* Y4IrCu3 (Pmm2): r²SCAN spin polarization of the current (negative for minority spin) 0.00 %, min. plasma freq. over all directions 2.09 eV, ħω_p (largest principal component) 4.07 eV, ρ × λ 17.9 10⁻¹⁶ Ω m², ρλ along the best axis 13.4 10⁻¹⁶ Ω m², ρλ along the worst axis 49.2 10⁻¹⁶ Ω m²
* CoAl5 (I4/mcm): r²SCAN spin polarization of the current (negative for minority spin) 0.00 %, min. plasma freq. over all directions 2.14 eV, ħω_p (largest principal component) 2.86 eV, ρ × λ 30.1 10⁻¹⁶ Ω m², ρλ along the best axis 25.8 10⁻¹⁶ Ω m², ρλ along the worst axis 45.2 10⁻¹⁶ Ω m²
* MnCo8 (I4/mmm): r²SCAN spin polarization of the current (negative for minority spin) 71 %, min. plasma freq. over all directions 6.14 eV, ħω_p (largest principal component) 6.49 eV, ρ × λ 9.0 10⁻¹⁶ Ω m², ρλ along the best axis 6.9 10⁻¹⁶ Ω m², ρλ along the worst axis 10.7 10⁻¹⁶ Ω m²
* Co3Ga2 (P4/mmm): r²SCAN spin polarization of the current (negative for minority spin) 35 %, min. plasma freq. over all directions 2.62 eV, ħω_p (largest principal component) 4.92 eV, ρ × λ 12.8 10⁻¹⁶ Ω m², ρλ along the best axis 9.5 10⁻¹⁶ Ω m², ρλ along the worst axis 41.3 10⁻¹⁶ Ω m²
* ZrFeCo (Imma): r²SCAN spin polarization of the current (negative for minority spin) 27 %, min. plasma freq. over all directions 3.38 eV, ħω_p (largest principal component) 3.64 eV, ρ × λ 13.3 10⁻¹⁶ Ω m², ρλ along the best axis 12.7 10⁻¹⁶ Ω m², ρλ along the worst axis 14.5 10⁻¹⁶ Ω m²
* ScFe6Al6 (Immm): r²SCAN spin polarization of the current (negative for minority spin) 26 %, min. plasma freq. over all directions 2.29 eV, ħω_p (largest principal component) 4.75 eV, ρ × λ 18.0 10⁻¹⁶ Ω m², ρλ along the best axis 9.7 10⁻¹⁶ Ω m², ρλ along the worst axis 33.6 10⁻¹⁶ Ω m²
* VNi4Zn3 (P4/mmm): r²SCAN spin polarization of the current (negative for minority spin) 0.00 %, min. plasma freq. over all directions 4.79 eV, ħω_p (largest principal component) 5.24 eV, ρ × λ 10.2 10⁻¹⁶ Ω m², ρλ along the best axis 10.1 10⁻¹⁶ Ω m², ρλ along the worst axis 10.4 10⁻¹⁶ Ω m²
* Fe5Co4 (I4/mmm): r²SCAN spin polarization of the current (negative for minority spin) 73 %, min. plasma freq. over all directions 6.67 eV, ħω_p (largest principal component) 6.75 eV, ρ × λ 9.3 10⁻¹⁶ Ω m², ρλ along the best axis 8.4 10⁻¹⁶ Ω m², ρλ along the worst axis 9.9 10⁻¹⁶ Ω m²
* NbCuAl (Amm2): r²SCAN spin polarization of the current (negative for minority spin) 0.00 %, min. plasma freq. over all directions 1.86 eV, ħω_p (largest principal component) 2.89 eV, ρ × λ 27.3 10⁻¹⁶ Ω m², ρλ along the best axis 19.7 10⁻¹⁶ Ω m², ρλ along the worst axis 38.4 10⁻¹⁶ Ω m²
* TaRh6In5 (Cmmm): r²SCAN spin polarization of the current (negative for minority spin) 0.00 %, min. plasma freq. over all directions 2.42 eV, ħω_p (largest principal component) 5.33 eV, ρ × λ 18.2 10⁻¹⁶ Ω m², ρλ along the best axis 9.9 10⁻¹⁶ Ω m², ρλ along the worst axis 41.5 10⁻¹⁶ Ω m²
* CaTi4Rh5 (P4/mmm): r²SCAN spin polarization of the current (negative for minority spin) 0.00 %, min. plasma freq. over all directions 1.53 eV, ħω_p (largest principal component) 3.52 eV, ρ × λ 16.5 10⁻¹⁶ Ω m², ρλ along the best axis 12.1 10⁻¹⁶ Ω m², ρλ along the worst axis 57.5 10⁻¹⁶ Ω m²
* SmCuAl (P-62m): r²SCAN spin polarization of the current (negative for minority spin) 0.00 %, min. plasma freq. over all directions 2.67 eV, ħω_p (largest principal component) 3.65 eV, ρ × λ 19.2 10⁻¹⁶ Ω m², ρλ along the best axis 13.2 10⁻¹⁶ Ω m², ρλ along the worst axis 24.7 10⁻¹⁶ Ω m²
* PrNiGe (I41md): r²SCAN spin polarization of the current (negative for minority spin) 0.00 %, min. plasma freq. over all directions 2.90 eV, ħω_p (largest principal component) 3.18 eV, ρ × λ 18.4 10⁻¹⁶ Ω m², ρλ along the best axis 16.9 10⁻¹⁶ Ω m², ρλ along the worst axis 22.6 10⁻¹⁶ Ω m²
* MgNiAl4 (Cmcm): r²SCAN spin polarization of the current (negative for minority spin) 0.00 %, min. plasma freq. over all directions 4.30 eV, ħω_p (largest principal component) 7.09 eV, ρ × λ 12.9 10⁻¹⁶ Ω m², ρλ along the best axis 9.3 10⁻¹⁶ Ω m², ρλ along the worst axis 21.1 10⁻¹⁶ Ω m²
* Ca2Rh12Sn7 (P-6): r²SCAN spin polarization of the current (negative for minority spin) 0.00 %, min. plasma freq. over all directions 1.63 eV, ħω_p (largest principal component) 2.04 eV, ρ × λ 33.4 10⁻¹⁶ Ω m², ρλ along the best axis 24.0 10⁻¹⁶ Ω m², ρλ along the worst axis 41.5 10⁻¹⁶ Ω m²
* Co2ZnSi (Fm-3m): r²SCAN spin polarization of the current (negative for minority spin) 0.00 %, min. plasma freq. over all directions 4.77 eV, ħω_p (largest principal component) 4.77 eV, ρ × λ 12.9 10⁻¹⁶ Ω m², ρλ along the best axis 12.9 10⁻¹⁶ Ω m², ρλ along the worst axis 12.9 10⁻¹⁶ Ω m²